| Formula | Space group | System | Method | Remark | Result | observed |
|---|---|---|---|---|---|---|
| MgCN2 | No. 62 | (010)-oriented surface, 4.9 Å slab | PBEsol | - | surface energy 0.81 J/m² | - |
| CaPd4Zn2 | I4/mmm | - | N12 | - | theoretical bandgap energy 0.00 eV | - |
| Pd2Si | P4/nmm | (100) surface, 9.3 Å film | LDA | - | work function φ 4.81 eV | Pd2Si (P-62m): work function 5.1 eV |
| AgNi4La2P3 | No. 115 | - | PBEsol | - | electronic density of states near the Fermi level (within about 0.4 eV) 0.572 states/eV per atom | - |
| Na2CN2 | No. 12 | - | HISS | - | theoretical lowest direct band-gap energy E_dir 5.067 eV | - |
| SrTeO3 | No. 14 | Bi_Te center, 1-in-8 replacement | r2SCAN+rVV10 | - | total spin magnetic moment of the cell 1 Bohr magnetons; maximum atom-resolved spin moment 0.263 Bohr magnetons | - |
| Zn7Ru9Sb8 | No. 225 | Sn_Sb center (4-fold site), 1-in-8 replacement | LDA | doubtful: it includes the strain energy of another functional's geometry | energy of substitution 0.38 eV | - |
| GaIr2YSi | No. 129 | - | vdW-DF | - | electronic density of states near the Fermi level (within about 0.4 eV) 0.513 states/eV per atom | - |
| Mn3TeO8 | No. 12 | N_O center (site 1 of 3), dopant: N, 4.17% | rVV10 | not the ground state; doubtful: this method may have relaxed the cell to another structure than the given one | electronic density of states near the Fermi level (within about 0.4 eV) 0.385 states/eV per atom; spin polarization ratio near the Fermi energy -13.38 %; total spin magnetic moment of the cell 25.85 Bohr magnetons; maximum atom-resolved spin moment 2.678 Bohr magnetons | - |
| CdAt2 | No. 166 | two-dimensional structure, 2 monolayers | r2SCAN+rVV10 | - | energy of cleavage 0.24 J/m² | - |
| Sr3Ga3Ge2TaO14 | P321 | Pb substituting for Ga, 1 in 6 | PBEsol | - | total spin magnetic moment of the cell 0.998 Bohr magnetons; maximum atom-resolved spin moment 0.164 Bohr magnetons | - |
| Co4LaB4 | No. 86 | (001)-oriented surface, 5.6 Å slab | r2SCAN+rVV10 | - | surface energy 2.89 J/m² | - |
| ZnCu2SiS3Te | No. 8 | (010)-oriented surface, 7.5 Å slab | HSE06 | - | mean NN distance 2.224 Å; extent of the slab's atomic coordinates along the surface normal 7.571 Å; shortest interatomic contact 2.059 Å | - |
| CoIrW2 | No. 123 | Ir_W⁰ center, 32-site supercell | BEEF-vdW | - | electronic density of states near the Fermi level (within about 0.4 eV) 0.640 states/eV per atom | - |
| UCs2I4Br2 | No. 139 | - | r2SCAN | - | V/N 45.6 A^3/atom | - |
| InGa2Te3 | Cm | - | PET-OMat-S+D3(BJ) (machine-learned potential) | - | lowest q = 0 optical phonon frequency ν_opt (minus sign if imaginary) 31.04 1/cm | - |
| L12 Ru3Nb | - | (311)-oriented surface, 5.8 Å slab | LDA | - | electronic density of states near the Fermi level (within about 0.2 eV) 1.310 states/eV per atom | - |
| TiGeSe4 | No. 88 | - | TASK | - | electronic density of states near the Fermi level (within about 0.4 eV) 0.244 states/eV per atom | - |
| ZrPtCuAl | F-43m | - | PBEsol | - | E_form -0.76 eV/atom | - |
| PtPdAs4 | No. 14 | (001)-oriented surface, 9.0 Å slab | PBEsol | - | work function φ 5.01 eV | - |
| InZnHf4N2 | No. 187 | - | r2SCAN | - | electronic density of states near the Fermi level (within about 0.4 eV) 0.304 states/eV per atom | - |
| Mg3ZnHgSTe4 | Cm | - | PBEsol | - | V/N 30.3 A^3/atom | - |
| SrLi4As2 | No. 166 | (11-20)-oriented surface, 10.9 Å slab | PBEsol | - | conduction band minimum below the vacuum level 2.95 eV | - |
| Pd2YSi | No. 62 | (100)-oriented surface, 10.9 Å slab | PBEsol | - | electronic density of states near the Fermi level (within about 0.2 eV) 0.598 states/eV per atom | - |